Computed values

At the r²SCAN level, orthorhombic BeHgCdS3 (Imm2) shows a hole eff. mass (directional harmonic avg.) of 0.364 m0. According to rev-vdW-DF2, 2H-tin disulfide has a volume of 23 Å^3/atom. According to PBEsol, SrMgS2O8 (R-3) has a compression modulus of 60 GPa. According to PET-OMat-S (machine-learned potential), tetragonal YCu4Ga2 (I4/mmm) has a G_VRH of 42.11 GPa, a modulus of elasticity (Hill average) of 111.0 GPa, a C11 of 174.3 GPa, a C12 of 72.17 GPa, a C13 of 55.15 GPa and a C33 of 198.8 GPa.